HSE06 gives L12 Ni3Ge (Pm-3m, no. 221) (-4.5% equibiaxial strain in (111), other strain components zero) a mean Fermi speed of 2.108 10⁵ m/s, a strain energy per atom of 81.94 meV atom⁻¹ and an average in-plane stress (tensile positive) of -30.13 GPa.
r2SCANh+SOC gives orthorhombic strontium tin oxide Sr2SnO4 (Cmce, no. 64) a mean atomic volume of 15 A^3/atom.
HSE06 gives rhombohedral In3Al2N2P3 (R3m, no. 160) (uniaxial [1-100] strain of +1.2%) a strain energy per atom of 1.046 meV atom⁻¹ and a stress along the uniaxial loading direction (positive for tension) of 1.546 GPa.
MACE-MPA-0 (machine-learned potential) predicts that Ba2SrAs2 (P-3m1) has a mean atomic volume of 37 A^3/atom.